DFT results

hybrid DFT (HSE06) predicts that CaMgAu2 [P4/mmm, no. 123] (remark: doubtful: it includes the strain energy of another functional's geometry) has a formation enthalpy of -0.64 eV per atom.